Calculated properties

- BiSbBr6 [R3]: DFT (LDA) (remark: doubtful: it includes the strain energy of another functional's geometry) formation energy -0.9 eV per atom
- Si3GeC2 [No. 9]: PBE+D3(BJ) (remark: doubtful: it includes the strain energy of another functional's geometry) formation energy 0.1 eV per atom
- KNa2TaNb2O9 [No. 6]: MACE-MPA-0+D3(BJ) (machine-learned potential) formation energy -2.7 eV per atom
- Zn6GaAl3O12 [No. 8]: MACE-MPA-0 (machine-learned potential) formation energy -2.1 eV per atom
- SrPd2As2 [No. 139]: PET-MAD-S 1.6 (machine-learned potential) formation energy -0.8 eV per atom
- WC-type niobium nitride [No. 187]: DFT-PBEsol formation energy -1.4 eV per atom; vs experimental value: NbN (phase not stated): formation enthalpy = -237.7 kJ/mol, or -1.232 eV/atom (298 K)
- AlI3O9 [No. 173]: r²SCAN+D3(BJ)-ATM formation energy -1.0 eV per atom
- W2MoS5Se [Cm]: PBE+D3(BJ) formation energy -0.9 eV per atom